Computed values

Within r²SCAN on HSE06 geometries, the Tc(Ti) defect in tetragonal strontium titanate (charge -1, spin 1, about C2h symmetry, nucleus: O with 2 Ti at 1.92 to 1.98 Å and 3 Sr at 2.74 to 2.78 Å, 4.39 Å from the atom with the most spin, mean of 4 alike) (remark: some of the distortion may be the host's own) is found to have a ¹⁷O quadrupolar coupling constant C_Q of -0.85 MHz and a Voronoi spin population of the atom of 0.001 electrons.

Within HSE06-D3//r²SCAN+rVV10, InMe3 adsorbed on GaAs(100)-(2×2), ending in As dimers with one H each (0.78 intact molecules per nm²) (remark: not checked against measurements; at best metastable, as a reacted form is lower in r2SCAN+rVV10) is found to have an E_ads (negative for stable adsorption) of -1.06 eV.

Within HSE06, the Ge(Ga)–Mn(Ga) complex in wurtzite gallium nitride in P63mc (charge +1, spin 2, about C1 symmetry, nucleus: Ge with 4 N at 1.85 to 1.89 Å, part of the defect, 3.24 Å from the atom with the most spin) (remark: the isotropic part lacks core polarization) is found to have an isotropic hyperfine coupling A_iso of the ⁷³Ge nucleus of -1.84 MHz and an anisotropic ⁷³Ge hyperfine coupling constant b (A∥ = a + 2b) of -0.11 MHz.

The F(O)–Ti(Hf) complex in ferroelectric orthorhombic hafnium oxide (charge 0, spin 1/2, on the O site with 3 Hf at a mean 2.10 Å, about C1 symmetry, nucleus: Ti with 6 O at 2.04 to 2.39 Å and 1 F at 2.15 Å, part of the defect and with the most spin) was studied in r²SCAN on HSE06 geometries (remark: the electron may be partly the host's own), where its Voronoi spin population of the atom equals 0.898 electrons.

an O monomer on bare TiC(100) was studied in transition-state theory on RPBE with r²SCAN+rVV10's prefactor (remark: the same calculation in r2SCAN+rVV10 missed its lab check on barriers), where its k_hop per path along the easiest direction (T = 25 °C) equals 8.5e-11 s⁻¹, its k_hop per path along the easiest direction (T = 100 °C) equals 3.6e-06 s⁻¹, its k_hop per path along the easiest direction (T = 250 °C) equals 0.68 s⁻¹ and its k_hop per path along the easiest direction (T = 400 °C) equals 580 s⁻¹.

2H-MoSe2 (P63/mmc) with Br on 2.08% of the Se sites (6.7×10²⁰ cm⁻³) (bulk layered crystal, periodic array of neutral dopants, at the undoped r2SCAN+rVV10 lattice, no spin-orbit coupling) was studied in TASK on r²SCAN+rVV10 geometries (remark: not checked against measurements; its carriers are neither clearly free nor bound; the conduction band edge is ill-defined), where its shift on doping of the fourth-lowest level into which the conduction band edge splits (majority spin) equals 0.038 eV and its spectral weight of the fourth-lowest level into which the conduction band edge splits (majority spin) equals 13 %.

GaAs (F-43m) at a substitutional Zr doping level of 6.9×10²⁰ cm⁻³ (Ga-site dopant fraction x = 3.12%) (neutral dopants in a periodic supercell, undoped r2SCAN lattice parameters, without SOC) was studied in TASK on r²SCAN geometries (remark: not checked against measurements), where its conduction band velocity renormalization v/v_undoped at the nominal Fermi level for one electron per dopant (corrected for Brillouin-zone folding) equals 0.88, its unfolded conduction band (CB) weight at the Fermi level for an electron density equal to the dopant density equals 82 %, its fraction of conduction-band weight on zirconium at the level one electron per dopant would fill to equals 5.3 % and its contribution of the replaced host atom to the conduction band before doping, at the Fermi level for one electron per dopant equals 1.9 %.

Within ωB97M-V/SMD//B3LYP-D4, the aqueous-phase oxidation of In(OH)2(H2O)-PH2 (a model cluster for InP) with Br2 at the In-P bond (microsolvated by 3 additional H2O, c(etchant) = 1 mol/L, oxidation in multiple steps) (remark: this method missed its lab check; the change with temperature is unreliable; rough, as its top isn't a saddle; the metal has fewer neighbors than in many solids, so may react far more easily than its film; the metal may hold too few waters; ωB97M-V's barriers on metals are below measured ones) is found to have a largest free energy barrier at 80 °C measured from the reactants or any preceding minimum of 22.7 kJ/mol and a log10(k_Eyring/s⁻¹) per bond at 80 °C with 1 mol/L etchant of 9.5.

AlFI3* → AlI3* + F* on the Al-terminated D0₂₃ ZrAl3(110) surface was studied in optB88-vdW//rev-vdW-DF2 (remark: the same calculation in rev-vdW-DF2 missed its lab check; DFT didn't follow the whole path), where its reaction barrier measured from the adsorbed reactant equals 0.72 eV.

Zr diffusion via vacancies in trigonal ditungsten carbide (W2C) in P-31m (substituting for W, as a complex with a vacant W site) was studied in PBEsol on r²SCAN geometries (remark: not checked against measurements; activation energies built on it missed their lab check), where its migration energy in the (001) plane equals 3.22 eV, its upper bound on the migration barrier for three-dimensional diffusion equals 3.32 eV and its highest saddle-point energy for solute jumps, relative to the most stable solute–vacancy pair equals 2.77 eV.

the reaction CF2C(O)CHC(CF3)O* → CF3C(O)CHC(CF)O* + F* on Al/Cu-terminated η2-CuAl(001) (axes b < c < a) was studied in rev-vdW-DF2 (remark: not checked against measurements), where its ΔE of reaction with adsorbates at infinite separation equals -1.80 eV.

the gas-phase dissociative ionization e⁻ + Ti(OtBu)4 → Ti(OtBu)3 + OtBu⁺ (rearranged) + 2 e⁻ was studied in ωB97M-V//ωB97X-D3(BJ) (remark: not checked against measurements), where its thermodynamic threshold (T = 0 K) equals 9.95 eV.